V-Pt-Zn compound VPt₃Zn₂ in P4/mmm, no. 123; r2SCAN; a-axis lattice constant: 2.783 Å; length of lattice vector c: 10.95 Å; ρ: 15.02 g cm⁻³; ⟨dNN⟩: 2.667 Å; shortest interatomic distance d_min: 2.662 Å
CuHfP₂ (copper hafnium phosphide) in P4/nmm, no. 129; PBEsol (remark: without LO-TO splitting); maximum zone-center phonon frequency (no LO-TO splitting): 373 cm^-1
SrZrPdTe₃ (strontium zirconium palladium telluride) in P2₁/m, no. 11, (010) surface, film thickness 4.1 Å; PBEsol; VBM depth below vacuum: 4.73 eV
double perovskite MgLa₂GeO₆, substitutional In impurity at the Ge site (InGe), substitution level 1/4; r2SCAN; substitution energy E_sub: 3.56 eV